Simulation summary

## W2Rh9Pt [No. 123]
r2SCAN results
calculated SOC-corrected band gap: 0.00 eV

## Cr3FeRh4 [No. 139]
r2SCAN results
plasma frequency ωp: 4.24 eV
rms electron group velocity at EF: 3.13 ×10⁵ m/s
λ × ρ0: 9.62 ×10⁻¹⁶ Ω m²
ħω_p,min: 3.08 eV
maximum plasma energy ħω_p: 4.71 eV
resistivity–mean free path product along the best axis: 7.98 ×10⁻¹⁶ Ω m²

## ScRuGe [No. 62]
r2SCAN results
calculated band gap: 0.00 eV

## TiRhCuZn [No. 119]
r2SCAN results
formation energy: -0.46 eV per atom

## CuAg3 [C2/m]
r2SCAN results
mean atomic volume: 15.8 Å³ per atom

## Fe5Pt4 [No. 139]
r2SCAN results
absorption cross section per unit volume of a small sphere in water from 400 to 700 nm: 12 μm²/μm³
absorption cross section per unit volume of a small sphere in water from 700 to 1350 nm: 4.6 μm²/μm³

## ScCu4Si2 [No. 136]
r2SCAN results
formation energy: -0.37 eV per atom

## YAgW2O8 [No. 12]
r2SCAN results
elastic tensor component C44: 25.0 GPa
elastic tensor component C55: 57.4 GPa
elastic tensor component C66: 45.6 GPa
elastic tensor component C15: 11.8 GPa
elastic tensor component C25: 9.5 GPa
elastic tensor component C35: 3.2 GPa

## GdAu2 [No. 139]
r2SCAN results
g(EF): 0.40 per eV per atom

## Ta3VFe2 [No. 123]
r2SCAN results
Bader volume averaged over Ta sites: 16.1 Å^3
Bader volume averaged over V sites: 12.0 Å^3
Bader volume averaged over Fe sites: 14.2 Å^3

## KCdCrF6 [P-31c]
r2SCAN+U results
electric field gradient Vzz at K: -0.71 ×10²¹ V/m²
EFG asymmetry parameter η at the K site: 0.00
absolute value of the nuclear quadrupole coupling constant of potassium: 1.04 MHz
position of the highest-frequency peak in the potassium NQR spectrum: 0.520 MHz
electric field gradient Vzz at Cd: 6.96 ×10²¹ V/m²
EFG asymmetry parameter η at the Cd site: 0.00

## RbAg2SbS4 [No. 154]
r2SCAN+rVV10 results
number of electrons in occupied 5p states per Sb atom: 2.5
number of electrons in occupied 3p states per S atom: 4.8
DOS-weighted average of E − E_VBM over occupied S 3p states: -2.72 eV